DFT results

amorphous HfO2 with 6.7 F per nm², surface Hf atom (bonded to 5 O and F, and to F of the adsorbate; 3.2 Å below the adsorbate-free surface's top heavy atom) beside reacted ClF3 (split into ClF2 (on Hf) and F (on Hf)), coverage 0.84 per nm² | PBEsol ΔSCF on r²SCAN+rVV10 geometries (remark: its lab check passed, but had no case like this; one small patch, and a learned potential made the glass; the surface is metastable, as it has a lower form; other products may be lower; less sure for a transition metal in a compound) | Hf 4f7/2 binding energy shift relative to the substrate peak 0.59 eV